DFT results

monoclinic Pb$_4$S$_2$SeTe [P2/m, monoclinic] by PBE (remark: doubtful) => m$_e$* 0.14 m_e
trigonal Al$_3$PAs$_2$ [P3m1, trigonal], +4.5% shear strain between [11-20] and [0001] by PBE => m$_e$* 0.34 m_e
orthorhombic SiSe$_2$ by r2SCAN+rVV10 => m$_e$* 0.65 m_e
SnMgO$_2$, two-dimensional crystal, -2% biaxial strain in its plane by GLLB-SC => m$_e$* 0.67 m_e
MgAl2ZrO6 [P4/mmm] by r2SCAN (remark: doubtful) => m$_e$* 0.71 m_e
tetragonal PbSnO$_2$ [P4mm, tetragonal] by PBE+D3 => m$_e$* 0.28 m_e
tetragonal Pb$_2$Hg$_3$Se$_5$ [I$\bar{4}$m2, tetragonal] by LDA => m$_e$* 0.23 m_e
beta-Si$_3$N$_4$ by PBE+D3 => m$_e$* 0.50 m_e; vs expt.: Si3N4 (amorphous): electron mass = 0.5 m_e (film, approximate value)
trigonal In$_3$Ga$_3$P$_5$As [P3m1, trigonal] by r2SCAN => m$_e$* 0.09 m_e
monoclinic LaPb$_2$TaO$_6$ [C2/m, monoclinic], -1.5% biaxial strain in the (001) plane by PBEsol => m$_e$* 0.36 m_e
W3MoSe6Te2 [Pmm2], -2% uniaxial strain along [001] by LDA (remark: doubtful: the k-points may have missed a band edge, or a crossing of bands) => m$_e$* 0.60 m_e
WO3 [Cmcm] by PBEsol => m$_e$* 0.39 m_e; vs expt.: WO3 (P21/c): electron mass = 0.9 m_e (298 K, approximate value)
cubic perovskite PbZrO$_3$ by optB88-vdW => m$_e$* 0.28 m_e
Fe2P-type BaCl$_2$, -1.5% uniaxial strain along [11-20], other dimensions held by LDA => m$_e$* 0.56 m_e
ZnS [P3m1] by LDA => m$_e$* 0.17 m_e; vs expt.: ZnS (phase not stated): electron mass = 0.28 m_e (at Γ)
tetragonal GaAl$_2$P$_3$ [I$\bar{4}$m2, tetragonal], +2% biaxial strain in the (100) plane, other dimensions held by PBEsol (remark: doubtful) => m$_e$* 0.34 m_e